Simulation summary

Task: estimate the r2SCAN+rVV10 result for BCl3 adsorbed on methylated amorphous SiO2 (a model of SiOCH), with 2.8 Si-CH3 and 1.4 OH per nm² (1.45 nm² cell) (remark: one patch of a glass that a learned potential made; the slab may have a lower form).
Answer: shortest distance from the molecule's B to the surface's O 1.60 Å, shortest distance from the molecule's Cl to the surface's H 2.43 Å, elongation of the molecule's most stretched B-Cl bond on adsorption 5 % and net Bader charge of the adsorbed molecule -0.03 e